Simulation summary

formula	symmetry	case	method	remark	surface formation energy [J/m^2]
CsSc2OTe2	P4/mmm	(001) surface	r²SCAN	-	0.26
potassium niobium oxide K$_{5}$NbO$_{5}$	C2/c	(101) surface	r²SCAN	perhaps lowered by a distortion	0.41
TaNiB	Cmcm	(170) surface, no spin	r²SCAN	-	3.25
Si$_{2}$BP	I$\bar{4}$2d	(100) surface	r²SCAN	-	1.73
Ni4Si	I4/m	(310) surface, no spin	r²SCAN	-	2.33
Ca$_{17}$CuMo$_{6}$O$_{35}$F	P1	(1$\bar{2}$0) surface	r²SCAN	perhaps lowered by a distortion	0.92
Ag1 In3 Mn3 Pd1 Rh4	P2_1, no. 4	(001) surface plane	r²SCAN	-	1.04
La$_{2}$Mg$_{2}$Zn$_{2}$HfWO$_{12}$	P2/c	(110) surface	r²SCAN	-	1.12
Ca$_{13}$Pb$_{2}$Ti$_{15}$Tc$_{2}$O$_{48}$	P1	(010) surface	r²SCAN	-	1.18
ordered In$_{0.5}$Ga$_{0.5}$N	Pna2$_{1}$	(210) surface	r²SCAN	-	1.68
Ca-Y-Ni-Ga compound CaYNiGa$_{3}$	Cm	(21$\bar{1}$) surface, no spin	r²SCAN	-	1.03
TlInTaWO$_{6}$	Imma	(101) surface	r²SCAN	-	0.74